First-principles data

According to DFT-HSE06, BeOsGe [I4mm] (on the lattice of BeOsSi) has a computed direct band gap of 2.353 eV.
According to DFT-HSE06, Nb2TiMo [Fm-3m] has an atomic volume of 16.8 Å³ per atom.
According to DFT-PBEsol, MgCdS<sub>2</sub> [No. 12] has a Γ-point frequency of the computational cell's topmost phonon branch of 402.8 cm^-1.
According to DFT-r2SCAN, Zr<sub>4</sub>BN<sub>3</sub> [No. 221] has an atomic volume of 12.6 Å³ per atom.
According to PBEsol+D3(BJ), InGa3PSb3 [P3m1] (-1% uniaxial strain along [1-100]) has a computed E<sub>g</sub> of 0.00 eV.
At the HSE12+SOC level, Ti<sub>2</sub>TaAl<sub>3</sub> [No. 10] shows an average DOS within approximately ±0.2 eV of the Fermi level of 0.444 states/eV per atom.
At the DFT-HSE06 level, rhombohedral nickel carbide ((0001) biaxial strain, ε<sub>∥</sub> = +2.4%, ε<sub>⊥</sub> = 0) shows a lowest ω<sub>opt</sub>(Γ) (< 0 if imaginary) of 129.4 cm^-1.
At the PET-OMAD-S (machine-learned potential) level, La<sub>2</sub>ScSi<sub>2</sub> [No. 71] shows a G<sub>VRH</sub> of 40.95 GPa, an aggregate Young's modulus Y (VRH) of 101.1 GPa, a Hill-averaged Poisson ratio of 0.234, a longitudinal wave velocity of the polycrystalline aggregate of 4.821 km s⁻¹, a speed of sound (shear waves, polycrystal) of 2.840 km s⁻¹ and a Debye characteristic temperature from elastic data of 321.4 K.
According to PET-MAD-S 1.6 (machine-learned potential), BaRaCaSeO6 [F-43m] has a G<sub>VRH</sub> of 81.21 GPa, an aggregate Young's modulus Y (VRH) of 198.2 GPa, a C11 of 229.3 GPa, a C12 of 62.25 GPa, a C44 of 79.71 GPa and a Hill-averaged Poisson ratio of 0.220.
At the DFT-HSE06 level, HfTi<sub>2</sub>Pt<sub>4</sub>P<sub>4</sub> [No. 121] shows a computed direct band gap of 1.693 eV.
According to DFT-PBEsol, Sn<sub>4</sub>P<sub>7</sub>N [No. 146] has an atomic volume of 19.6 Å³ per atom.
According to DFT-r2SCAN, VPd<sub>2</sub>Au [No. 123] (ε_[100] = -1.5%, uniaxial) has an average DOS within approximately ±0.2 eV of the Fermi level of 0.827 states/eV per atom, an average v<sub>F</sub> of 4.382 10⁵ m/s and a uniaxial stress (+ tensile, − compressive) of -3.840 GPa.
According to MACE-MPA-0 (machine-learned potential), YAuSSe [Cmm2] has a G<sub>VRH</sub> of 24.09 GPa, an aggregate Young's modulus Y (VRH) of 63.78 GPa, a Hill-averaged Poisson ratio of 0.324, a longitudinal wave velocity of the polycrystalline aggregate of 3.597 km s⁻¹, a speed of sound (shear waves, polycrystal) of 1.836 km s⁻¹ and a Debye characteristic temperature from elastic data of 215.2 K.
At the DFT (LDA) level, Cd<sub>2</sub>SSe [No. 141] (+0.75% equibiaxial strain in (001)) shows an average DOS within approximately ±0.2 eV of the Fermi level of 0.277 states/eV per atom, an E<sub>strained</sub> − E<sub>unstrained</sub> of 1.096 meV per atom and a mean in-plane stress σ<sub>∥</sub> (positive = tensile) of 1.111 GPa.
According to HLE16, Ca<sub>2</sub>VO<sub>3</sub> [No. 71] (ε_[010] = +0.8%, uniaxial) has a largest atomic spin magnetic moment of 2.877 μB.
At the optB88-vdW level, W3SSe5 [P3m1] (on the lattice of Zr3SSe5) shows an average DOS within approximately ±0.2 eV of the Fermi level of 0.680 states/eV per atom.
At the DFT-PBEsol level, Rb<sub>2</sub>AgRhF<sub>6</sub> [No. 225] shows an extraordinary minus ordinary refractive index of 0.000.
At the r2SCAN+rVV10 level, In<sub>2</sub>Br<sub>4</sub>ICl [No. 8] (remark: doubtful) shows an effective mass of electrons of 0.93 m₀.
At the PET-OMat-S (machine-learned potential) level, Heusler MnFe<sub>2</sub>Si ((110) biaxial strain, ε<sub>∥</sub> = +1.6%, ε<sub>⊥</sub> = 0) shows an E<sub>strained</sub> − E<sub>unstrained</sub> of 10.54 meV per atom and a mean in-plane stress σ<sub>∥</sub> (positive = tensile) of 9.241 GPa.
At the DFT-r2SCAN level, ZrNiCuAl [No. 216] shows a λ<sub>e</sub>-ph of 0.424 and an electronic mean free path at room temperature of 4.939 nm.
At the DFT-PBEsol level, Rb2Li2TeSe [Imma] (+1% uniaxial strain along [001]) shows an E<sub>strained</sub> − E<sub>unstrained</sub> of 0.201 meV per atom and a uniaxial stress (+ tensile, − compressive) of 0.222 GPa.
According to AM05, LaPtGe<sub>2</sub>Sn [No. 107] has an average DOS within approximately ±0.2 eV of the Fermi level of 0.281 states/eV per atom.
According to DFT-PBEsol, ScHf<sub>3</sub>Zr<sub>2</sub> [No. 189] has a basal-plane ρλ of 18.31 10⁻¹⁶ Ω m², a c-axis resistivity–mean free path product of 21.26 10⁻¹⁶ Ω m², a Hill-averaged Poisson ratio of 0.268, a longitudinal wave velocity of the polycrystalline aggregate of 4.238 km s⁻¹, a speed of sound (shear waves, polycrystal) of 2.388 km s⁻¹ and a Debye characteristic temperature from elastic data of 282.2 K.
At the DFT-PBEsol level, Ag<sub>2</sub>NiAl<sub>3</sub> [No. 123] (using the Rh<sub>2</sub>NiAl<sub>3</sub> cell parameters) shows an electron-phonon resistivity at 300 K of 5.5 μΩ cm.